r2SCAN+rVV10 run on amorphous SiO2 with 4.1 OH groups/nm², C atom (in a molecule with no bond to the surface; bonded to 3 H and Si; one of 3 alike) of intact adsorbed SiMe3(NEt2), surface coverage 0.69 nm⁻² (remark: one small patch, and a learned potential made the glass; the surface is metastable, as it has a lower form; at best metastable, as a reacted form is lower) finished: bond length C-H = 1.09 Å, bond length C-Si = 1.86 Å, height above the adsorbate-free surface's top heavy atom = 0.2 Å